{"compound": "SrAlSi₂", "space_group": "P-3m1, no. 164", "method": "r²SCAN", "formation energy per atom [eV/atom]": -0.37}
{"compound": "Na₃TeF", "space_group": "Pm-3m, no. 221", "method": "r²SCAN", "formation energy per atom [eV/atom]": -1.86}